First-principles data

According to MACE-MPA-0+D3(BJ) (machine-learned potential), chalcopyrite copper gallium diselenide (I-42d) ((001) plane strained biaxially by +1%) has a lowest optical phonon frequency at Γ (imaginary shown as negative) of 60.98 cm⁻¹.

At the PET-OMat-S (machine-learned potential) level, Ni₃Ir₃GeSi₂ (P-6) ((0001) plane strained biaxially by -0.75%) shows a cell volume per atom of 12.7 A^3/atom.